crystal; case; functional; remark; Arrhenius activation energy for reaction from the adsorbed state (250 °C) [eV]; log₁₀ of the Arrhenius prefactor for the surface reaction starting from the adsorbed state, in s⁻¹, at 250 °C; lg(k/s⁻¹) for the reaction starting from the adsorbed state, 250 °C
bare Ru(0001); "reaction C3H8N* + H2O → NMe3 + OH* at a full inhibitor layer of trimethylamine (bound by NMe3 → C3H8N* + ½ H2; 3.2 per nm²), 1.57 nm² cell, gas at 10 Pa"; transition-state theory on r²SCAN+rVV10; "this method missed its lab check on layers' densities and losses; includes a rearrangement of the surface"; 0.92; 11.8; 2.9